Simulation summary

crystal & symmetry & case & method & result \\
\hline
Na2Ni2O3F2 & C2 & - & PBE+U & a-axis length 11.50 Å; cell length b 8.006 Å; c 5.826 Å; angle β between the conventional lattice vectors a and c 91.50 deg \\
SnGeSeTe & Pm, monoclinic & - & rVV10 & a-axis length 4.755 Å; cell length b 4.230 Å; c 11.77 Å; calculated density 5.583 g/cm3; average nearest-neighbour interatomic distance 2.777 Å; angle β between the conventional lattice vectors a and c 91.19 deg \\
Mg2Zn2SeTe3 & Fmm2, orthorhombic & [100] axis strained uniaxially by -1.5% & r2SCAN & a-axis length 8.535 Å; cell length b 8.724 Å; c 12.51 Å; calculated density 4.572 g/cm3; average nearest-neighbour interatomic distance 2.577 Å; min. Zn–1NN distance 2.497 Å \\
bismuth iodide & - & two-dimensional crystal & PBE & a-axis length 7.828 Å; average nearest-neighbour interatomic distance 3.120 Å; thickness t measured between outermost atomic centres 3.647 Å \\